Compound	Space group	Theory	Remark	Result
rhombohedral GeAs	No. 166	r2SCAN+rVV10	-	mean Bader basin volume (Ge) 19.9 Å³; mean Bader basin volume (As) 28.2 Å³
tetragonal Sc2MgCu2	No. 127	DFT-r2SCAN	-	volume 18.2 Å³ per atom
orthorhombic Au2GeS3	No. 36	r2SCAN+rVV10	-	theoretical least direct gap 1.44 eV; theoretical band gap with spin-orbit coupling 0.94 eV
monoclinic V2Ru3Ir3	No. 6	DFT-r2SCAN	-	mean Bader charge (V) 1.28 e; mean Bader charge (Ru) -0.15 e; mean Bader charge (Ir) -0.70 e
rhombohedral BaSeO3	No. 161	DFT-r2SCAN	-	distance to the next valence band 0.85 eV
tetragonal WFeRu2	No. 123	DFT-r2SCAN	metallic, and in good metals electrons carry most of the heat	bulk over shear modulus 2.61; longitudinal sound speed 5.51 km/s; transverse sound speed 2.77 km/s; mean sound speed 3.11 km/s; Debye temperature 387 K; minimum lattice thermal conductivity 1.1 W/(m K)
ernstburkeite (C2H30MgO18S2)	-	r2SCAN+rVV10	-	mean Bader basin volume (Mg) 4.5 Å³; mean Bader basin volume (H) 2.8 Å³; mean Bader basin volume (C) 11.6 Å³; mean Bader basin volume (O) 19.5 Å³; mean Bader basin volume (S) 5.2 Å³
Sr3Ag2Au9	Immm	DFT-r2SCAN	-	mean Bader basin volume (Sr) 18.5 Å³; mean Bader basin volume (Ag) 18.9 Å³; mean Bader basin volume (Au) 24.4 Å³
Ba2Rh3IrSn4	P-4m2	DFT-r2SCAN	-	wavelength (dip in reflectance) 650 nm; reflectance (dip in reflectance) 51 %
trigonal Mg2Al2Se4S	No. 164	r2SCAN+rVV10	-	electron mass (in the ab plane) 0.26 m_e; electron mass (along c) 0.69 m_e
tetragonal La2Pt3AuGe4	No. 115	DFT-r2SCAN	-	nearest neighbours (Pt–Ge) 2.49 Å; nearest neighbours (Au–Ge) 2.60 Å; nearest neighbours (La–Ge) 3.32 Å
tetragonal Ta2Nb5	No. 139	DFT-r2SCAN	-	formation energy 0.00 eV per atom